LDA predicts that orthorhombic MoCo2B4 (Immm, No. 71) has a density of states N(E) averaged over approximately EF ± 0.2 eV of 0.275 states/eV per atom.

PBEsol gives rhombohedral CdInAlO4 (R3m, No. 160) a ΔEf of -1.96 eV/atom.

LDA gives γ-CuBr (F-43m) (+2% biaxial strain in the (001) plane) a theoretical energy gap of 0.32 eV. Experimentally, unstrained CuBr (F-43m) has a band gap of 3.0 eV (approximate).

revPBE+D3(BJ) predicts that trigonal Cs3Sb2Cl9 (P321, No. 150) (at 2 GPa) has a mh* (harmonic average over directions) of 1.038 m_0.